First-principles data

GFN1-xTB (tight binding) run on CGe11 (P3m1, No. 156), (0001) biaxial strain, ε = -0.8% finished: density of states within about 0.4 eV of the Fermi level = 0.135 states/eV per atom, energy relative to the unstrained cell = 1.338 meV/atom, mean in-plane stress, positive in tension = -1.286 GPa